Computed values

Co$_{2}$HfSi$_{2}$ (100) surface (I4/mmm), 7.4 Å thick film; DFT (PBE); DOS within ~0.2 eV of E$_{F}$: 0.946 states/eV per atom
Ga$_{2}$NAs (R3m); DFT (PBEsol); DOS within ~0.2 eV of E$_{F}$: 0.130 states/eV per atom
CaF2-type CoSi$_{2}$ (110) surface, 5.6 Å thick film; DFT (r2SCAN); DOS within ~0.2 eV of E$_{F}$: 0.465 states/eV per atom
TaWMo, (100) film, about 8 Å thick (on the ordered crystal's own axes), with Re for the outermost Mo; DFT (PBEsol); DOS within ~0.2 eV of E$_{F}$: 1.000 states/eV per atom